Calculated properties

| compound | symmetry | system | theory | remark | result |
|---|---|---|---|---|---|
| MgLiSCl | P4/nmm | - | r2SCAN | - | calculated least direct gap 4.86 eV |
| InZrCl4F | C2/m | - | r2SCAN+rVV10 with independent particles and G0W0's gap, at long wavelengths | - | long-wave birefringence by independent particles 0.200; long-wave refractive index by independent particles 1.89 |
| silver cyanate | P21/m | - | r2SCAN | - | electronic permittivity 3.47 |
| ordered In0.5Ga0.5Se | P63mc | - | r2SCAN+rVV10 | - | density 5.30 g/cm³; energy above competing phases 29 meV/atom; cohesive energy 3.41 eV/atom |
| intermetallic Ti2MoGa | Fm-3m | - | r2SCAN | - | volume 15.6 Å³/atom |
| GdBiS3 | R3c | - | r2SCAN+rVV10 | the magnetic order is undecided | net moment 1.40 μB/atom |
| silver scandium selenide AgScSe2 | R-3m | - | r2SCAN+rVV10 | without LO-TO splitting | top optical phonon 255 cm-1 |
| mercury manganese sulfide HgMnS2 | R3m | - | r2SCAN+rVV10 | - | net moment 0.00 μB/atom |
| boron monosulfide | Pnnm | - | r2SCAN+rVV10 | - | mean electron mass 0.71 m_e |
| rhodium copper antimonide Rh2Cu2Sb | R-3m | - | r2SCAN+rVV10 | - | energy of formation -0.12 eV/atom |
| UOBr4 | I4/m | temperature: 600, doping: 20 | r2SCAN's bands with HSE06's correction to the gap (with spin-orbit coupling) | - | calculated band gap with spin-orbit coupling, negative for an overlap 1.98 eV |
| NiGeSe | P21/c | - | r2SCAN | - | density 6.98 g/cm³; energy above competing phases -22 meV/atom; cohesive energy 4.01 eV/atom; states at Fermi level 0.13 per eV per atom |